At the DFT-LDA level, a 2D sheet of NbReS4 (+0.8% biaxial strain in its plane) shows an electron affinity of 4.86 eV.
At the HSE06 hybrid DFT level, a 2D sheet of MoS2 (on the lattice of MoSe2) shows an electron affinity of 4.73 eV.
According to revPBE+D3(BJ), a sheet of Ga2SeS (remark: doubtful) has an electron affinity of 3.66 eV.
According to DFT (PBE), a 2D sheet of BiI3 has an electron affinity of 4.03 eV.
According to DFT (PBEsol), a 2D sheet of WSSe has an electron affinity of 3.68 eV.
At the HSE06@PBE level, a 2D sheet of SnS2 (-1.6% uniaxial strain along a shortest lattice vector) shows an electron affinity of 5.02 eV.
According to HSE06@PBE, a 2D sheet of ordered In0.75Ga0.25Se (+2.4% uniaxial strain in its plane, at right angles to a shortest lattice vector) (remark: doubtful) has an electron affinity of 4.42 eV.
At the DFT (PBE) level, a sheet of GeSnSSe3 (remark: doubtful) shows an electron affinity of 5.55 eV.
At the DFT (PBEsol) level, a 2D sheet of ScSbSeTe2 shows an electron affinity of 4.71 eV.
At the r2SCAN meta-GGA level, a 2D sheet of Sb2SeTe2 (remark: doubtful) shows an electron affinity of 4.72 eV.
According to revTPSS, a 2D sheet of As (+3% uniaxial strain in its plane, at right angles to a shortest lattice vector) has an electron affinity of 3.78 eV.
According to HSE06@PBE, a 2D sheet of ordered In0.75Ga0.25Te has an electron affinity of 3.87 eV.
According to optB88-vdW, a 2D sheet of InSbSeTe2 (on the lattice of BiSbSeTe2) (remark: doubtful) has an electron affinity of 5.05 eV.
According to r2SCAN meta-GGA, a 2D sheet of GeBi2Te4 (+3% biaxial strain in its plane) (remark: doubtful) has an electron affinity of 5.38 eV.
At the RPBE+D3 level, a sheet of LiBiCl4 shows an electron affinity of 4.31 eV.
At the PBE0@PBE level, a sheet of WMoTe4 shows an electron affinity of 3.01 eV.
At the HSE06@PBE level, a sheet of GaTe shows an electron affinity of 3.64 eV.
According to DFT-LDA, a 2D sheet of ordered GaTe0.5Se0.5 (remark: doubtful) has an electron affinity of 3.89 eV.
According to HSE06 hybrid DFT, a 2D sheet of SnSSe (remark: doubtful) has an electron affinity of 5.16 eV.
At the RPBE level, a 2D sheet of NiTiO2Br2 (remark: doubtful) shows an electron affinity of 5.69 eV.
At the DFT (PBEsol) level, a sheet of Sn3Se5S (remark: doubtful) shows an electron affinity of 5.37 eV.
At the DFT (PBEsol) level, a 2D sheet of BiSb5Se9 shows an electron affinity of 4.96 eV.
According to HSE06@PBE, a 2D sheet of GeS (+1.2% biaxial strain in its plane) has an electron affinity of 2.95 eV.
At the DFT (PBE) level, a sheet of Mo2SeTe3 (-1% uniaxial strain along a shortest lattice vector) (remark: doubtful) shows an electron affinity of 3.92 eV.